First-principles data

CsCl-type PbTe | WC | density of electronic states g(E) within roughly 0.2 eV on either side of the Fermi level: 0.615 states/eV per atom | Fermi velocity averaged over the Fermi surface: 6.597 10⁵ m/s
V3Al2C2N3 [R3m, no. 160], -3% isotropic strain within the (10-10) plane | DFT (r2SCAN) | density of electronic states g(E) within roughly 0.2 eV on either side of the Fermi level: 0.359 states/eV per atom | energy relative to the unstrained structure: 34.44 meV/atom | average in-plane stress (tensile positive): -22.02 GPa